With PET-OMAD-S (machine-learned potential), we obtain for ScTa5 (P-62m, #189) (P = 1 GPa) a relative enthalpy ΔH vs. the Cm polymorph of 37.03 meV/atom.